First-principles data

transition-state theory on HSE06-D3(BJ)//r²SCAN+rVV10 run on hydroxylated cubic bixbyite In2O3(111) with 3.4 bridging OH groups per nm², reaction O-GaMe2* + H2O → O-GaMe(OH)* + CH4 (co-reactant's ligand exchange; following O-H* + GaMe3 → O-GaMe2* + CH4; the grafted Ga is bonded to one O and one OH of the surface), surface cell area 1.78 nm² (remark: r2SCAN+rVV10 missed its lab check on barriers; the barrier may be largely the molecule's release from another site) finished: log k (base 10, s⁻¹) referenced to the adsorbed state, T = 400 °C = 3.6
transition-state theory on rev-vdW-DF2//r²SCAN+rVV10 run on Ge(110):H (1 H per top Ge), etch step (*Ge)(*GeH)2GeF + HF(g) + H2O(g) → (*Ge)(*GeH)GeF2 + *GeH2 + H2O(g) (HF breaking the Ge-Ge chain bond, with H2O as the proton's relay), 1.36 nm² supercell (remark: r2SCAN+rVV10 missed its lab check on barriers) finished: decadic logarithm of the barrier-crossing rate constant in s⁻¹ from the adsorbed state at 25 °C = -22.2, decadic logarithm of the barrier-crossing rate constant in s⁻¹ from the adsorbed state at 250 °C = -7.7, decadic logarithm of the barrier-crossing rate constant in s⁻¹ from the adsorbed state at 600 °C = 0.1